DFT results

- MgBe2N2(10-10) slab (P63/mmc): r2SCAN meta-GGA γ_surf 1.42 J m-2
- Ni2GeMoRe2O14 (P-31c): r2SCAN+U+rVV10 maximum on-site magnetic moment 1.71 Bohr magnetons, μ0M 0.00 T, FM stabilisation energy against the most favourable competing order -2 meV per magnetic atom
- Heusler Co2NbAl (Fm-3m): r2SCAN meta-GGA modulus of rigidity 111 GPa, elastic modulus 282 GPa
- Sc2HfTaOs4(0001) slab (R-3m): r2SCAN meta-GGA γ_surf 3.03 J m-2
- C14 HfAl2 (P63/mmc), (11-21) surface: r2SCAN meta-GGA γ_surf 1.86 J m-2
- NiAs-type TiSb(10-10) slab: RPBE adsorption energy of atomic nitrogen at the GGA-RPBE level -1.31 eV
- NaZr3N4(0001) slab (R-3m): r2SCAN meta-GGA work function φ 2.33 eV
- ordered W0.875Mo0.125(01-15) slab (R-3m): r2SCAN meta-GGA γ_surf 3.81 J m-2
- AuGaO2 (I-4m2): r2SCAN meta-GGA magnetization M 0.00 Bohr magnetons per atom
- Ti6SiN4 (Cmcm): r2SCAN meta-GGA magnetization M 0.00 Bohr magnetons per atom
- SiAs4Se8 (F-43m): r2SCAN+rVV10 incompressibility 41 GPa
- Fe7Ga3(20-1) slab (C2/m): r2SCAN meta-GGA γ_surf 1.87 J m-2
- Li2Bi4Te (R-3m): r2SCAN+D4 volume per atom 31.4 Å³/atom
- InPO4 (Pmn21): r2SCAN meta-GGA E_f -2.23 eV per atom
- Sc3Hf2B4C2H2 (R-3m): r2SCAN meta-GGA magnetization M 0.00 Bohr magnetons per atom
- Ti5Ge4 (Pnma): r2SCAN meta-GGA ρ_calc 6.12 g cm⁻³, energy above the convex hull of competing phases -22 meV/atom, cohesion energy 5.06 eV per atom, Fermi-level density of states 0.52 per eV per atom
- Ca3SbN (P63/mmc): r2SCAN meta-GGA ρ_calc 3.64 g cm⁻³, energy above the convex hull of competing phases 21 meV/atom, cohesion energy 3.99 eV per atom
- Lu2Mg3O6 (C2/c): r2SCAN meta-GGA E_f -3.24 eV per atom
- CuAl3O6 (R-3): r2SCAN+U ρ_calc 4.56 g cm⁻³, energy above the convex hull of competing phases 62 meV/atom
- InPO3(001) slab (P21): band alignment in G0W0 (on r2SCAN's bands) G0W0 ionization potential of the most stable surface 6.52 eV, G0W0 electron affinity 2.19 eV
- Au2Ti4N3 (P-3m1): r2SCAN, quasi-harmonic to first order αV/3 at room temperature (r2SCAN) 9.7 10⁻⁶/K, mean linear CTE (300–1000 K, r2SCAN) 10.8 10⁻⁶/K, r2SCAN-calculated mean Grüneisen constant at room temperature 2.11, thermal pressure coefficient αK_T at room temperature calculated with r²SCAN 5.88 MPa/K, linear thermal expansion coefficient along the a axis at room temperature (r2SCAN) 10.5 10⁻⁶/K, linear thermal expansion coefficient along the b axis at room temperature (r2SCAN) 10.5 10⁻⁶/K
- ordered Ge0.25Si0.75 (R-3m): HSE06 hybrid DFT calculated min. direct gap 0.95 eV, calculated band gap with SOC 0.91 eV, ρ_calc 3.14 g cm⁻³, energy above the convex hull of competing phases 9 meV/atom
- TaS2Cl2 (C2/m): r2SCAN meta-GGA volume per atom 22.9 Å³/atom
- Hf4Zr2N5 (C2/m): DFT (PBEsol) modulus of rigidity 134 GPa, elastic modulus 340 GPa
- Li7Ag2As3 (Cc), start: r²SCAN: G₀W₀@r2SCAN lowest direct Eg^QP (G0W0 from r2SCAN) 1.39 eV, r2SCAN-based G0W0 direct–fundamental gap difference 0.00 eV
- BaMgTe2 (I-42d): HSE06 hybrid DFT calculated band gap Eg 2.38 eV
- ordered ZnBe4Se3.5S1.5 (P1): r2SCAN+rVV10 smallest vertical gap to the next band up among states near the conduction band edge 0.10 eV, lightest principal electron mass 0.31 m_0, largest principal value of the conduction-band effective mass tensor 0.49 m_0, interband spacing to the next-higher band at the electron band edge 0.11 eV, smallest energy separation to the next band among states near the valence band maximum 0.00 eV, hole effective mass in the lightest direction 0.36 m_0
- Ta3W12MoN24 (Cm): r2SCAN meta-GGA ρ_calc 11.94 g cm⁻³, energy above the convex hull of competing phases -24 meV/atom, cohesion energy 6.73 eV per atom, Fermi-level density of states 0.13 per eV per atom
- ordered Hg0.25Zn0.75 (P63/mmc): r2SCAN+rVV10 incompressibility 68 GPa
- Nb2WAu (P4/nmm): r2SCAN meta-GGA E_f -0.09 eV per atom
- rock-salt ScN: the study of doping limits (r2SCAN+rVV10, against HSE06's band edges) p-type Fermi-level pinning energy above the valence-band maximum -0.52 eV, n-type doping limit below the CBM -2.58 eV
- Ca20Si8O33(CO3)3 (P1): r2SCAN meta-GGA ρ_calc 2.97 g cm⁻³, energy above the convex hull of competing phases 30 meV/atom, cohesion energy 6.14 eV per atom